First-principles data

RPBE ΔSCF on r²SCAN+rVV10 geometries run on bare Rh(111) slab, surface Rh atom (bonded to 9 Rh, and to O of the adsorbate; level with the adsorbate-free surface's top heavy atom) beside intact adsorbed dicobalt hexacarbonyl tert-butylacetylene, 1.01 nm⁻² coverage (remark: its lab check passed, but had no case like this; at best metastable, as a reacted form is lower) finished: Rh 3d5/2 binding energy (referenced to the Fermi level, calibrated to one measured line) = 306.85 eV, Rh 3d5/2 core-level shift with respect to the substrate line = -0.37 eV